DFT results

With GGA-PBEsol, we obtain for Ru5Al2 (R-3m) a density of 9.730 g/cm³, an average nearest-neighbor distance ⟨d_NN⟩ of 2.565 Å, a lattice parameter along the a axis of 4.197 Å, a cell length c of 18.77 Å and a first-shell ⟨d⟩ at the Ru site of 2.733 Å. With GGA-PBEsol, we obtain for tetragonal ZnScMg2 (I4/mmm) a calculated band-gap energy of 0.00 eV. Calculations on tetragonal Zn2CdMg2Se5 (I-4m2) (uniaxially strained by +2.4% along [100]) with r²SCAN+D4 yield a calculated band-gap energy of 2.02 eV. With GGA-PBEsol, we obtain for tetragonal PtTa2 (I4/mcm) an enthalpy of formation of -0.42 eV per atom.